Computed values

Si: silicon with 2 C and 1 Ni added, and 1 Si removed, structure e4a8fa by PBEsol → energy from the start -1.45 eV